DFT-HSE06 run on V_O with added F near the a-Al2O3/a-SiO2 interface, 1.2 Å into the a-Al2O3 from interface 1 (remark: one site in one model; a nearby site is lower; a lower state of another sort isn't counted; includes a wider rearrangement of the stack; a lower structure may be missing; not checked against measurements) finished: E_bind of F (isolated-atom reference, positive = stable against loss of the atom), EF at the amorphous Al2O3 VBM = 3.24 eV, energy released on binding a free F atom, with the Fermi level at mid-gap of amorphous Al2O3 = 5.96 eV
r2SCAN+rVV10 run on amorphous SiO2 with 4.1 OH per nm², reaction O-H* + AlMe2(OiPr) → O-AlMe(OiPr)* + CH4 (AlMe2(OiPr) = isopropoxodimethylaluminium), 1.45 nm² cell (remark: not checked against measurements; one patch of a glass that a learned potential made; the slab has a lower form) finished: E(separated products) − E(separated reactants) = -3.22 eV
scalar-relativistic CCSD(T) run on isolated system of one neutral nickel atom and one neutral yttrium atom, zero of energy at infinitely separated atoms, lowest electronic state obtained (remark: not checked against measurements; less sure, as one determinant describes the pair poorly) finished: V(r = 1 Å) = 103.0 eV, V(r = 1.1 Å) = 62.09 eV, V(r = 1.2 Å) = 37.06 eV
r2SCAN+rVV10 run on amorphous HfO2 network, reaction Hf-O + NH3 → Hf-NH2 + H-O of one molecule with one Hf-O bond, one representative bond of length 2.2 Å between the attacked Hf (bound to 6 O) and the departing O (bound to 4 Hf, at 99°, 102° and 105° to the bond) (remark: a learned potential made the glass; other bonds change too; the attacked bond doesn't fully break) finished: zero-point correction to ETS, with the free gas and the empty glass as reference = 0.02 eV, change in zero-point energy on reaction (from the free molecule and the empty glass) = 0.10 eV
transition-state theory on r2SCAN-D4//PBE0-D3(BJ) run on the gas-phase reaction InCl2(NEt2) → InCl2(NHEt) + C2H4 (remark: not checked against measurements; the program warned about an electronic state) finished: log10 of the high-pressure-limit unimolecular rate constant k∞ in s⁻¹ at 200 °C = -12.8, log10 of the high-pressure-limit unimolecular rate constant k∞ in s⁻¹ at 300 °C = -8.1, log10 of the high-pressure-limit unimolecular rate constant k∞ in s⁻¹ at 400 °C = -4.9
DFT-r2SCAN run on Mo (molybdenum) [#229], [221] tensile deformation with full transverse and shear relaxation (remark: past the first instability in r2SCAN) finished: ε_trans along [1-10] at ε_axial = +22.5% = -4.8 %, ε_trans along [1-10] at ε_axial = +25% = -5.1 %, ε_trans along [1-10] at ε_axial = +27.5% = -5.5 %
B2GP-PLYP-D3(BJ)//ωB97X-D3(BJ) run on the gas-phase dissociative ionization e⁻ + CF3OH → CF3 + OH⁺ + 2 e⁻, parent molecule: trifluoromethanol (remark: this method's mean absolute error is over its lab check's limit) finished: thermodynamic threshold energy at 0 K = 17.67 eV
PBE0-D3(BJ) run on gas-phase reaction La(SiH3)3 → La(SiH3)2 + SiH3 (remark: not checked against measurements) finished: bond dissociation enthalpy at 298 K = 219.9 kJ mol⁻¹, reaction entropy ΔSr (298 K, 1 bar) = 130 J/(mol K)